Calculated properties

[r2SCAN] Sc₃Bi (#139): optical absorption per unit volume of a small spherical particle in water between 400 and 700 nm = 16 μm²/μm³, optical absorption per unit volume of a small spherical particle in water between 700 and 1350 nm = 6.8 μm²/μm³
[r2SCAN+rVV10 shifted to the HSE06 gap] CsZnInCl₄ (#11): n at 589 nm along the indicatrix axis 6° from the crystallographic c axis = 1.91, refractive index along the b axis at 589 nm = 1.91, refractive index nearly perpendicular to (100) at a wavelength of 589 nm = 1.95
[r2SCAN+rVV10] C₁₁H₁₂N₄ (#2): average Bader volume per C atom = 9.6 Å³, average Bader volume per H atom = 6.5 Å³, average Bader volume per N atom = 13.7 Å³
[r2SCAN+U+rVV10] Cs₂TlMnBr₆ (#225): centre of gravity of the occupied Mn 3d states with respect to the Fermi energy = -4.06 eV, number of 4p electrons per bromine atom in filled states = 5.5, centre of gravity of the occupied Br 4p states with respect to the Fermi energy = -2.33 eV
[r2SCAN+rVV10] RbNaTaCl₆ (#163): absolute difference between majority- and minority-spin VBM energies = 3.27 eV, opposite-spin conduction band edge above the CBM = 0.40 eV
[r2SCAN] Ag₅TeO₅ (#12): ⟨q_Bader⟩(Ag) = 0.50 e, ⟨q_Bader⟩(Te) = 3.42 e, ⟨q_Bader⟩(O) = -1.18 e
[r2SCAN] Tb2GeB2O8 (Pbcn): average Bader volume per Tb atom = 13.5 Å³, average Bader volume per Ge atom = 7.4 Å³, average Bader volume per B atom = 1.2 Å³, average Bader volume per O atom = 12.4 Å³
[r2SCAN] Ti₅Fe₄Ni (#123): bulk modulus B0 = 125 GPa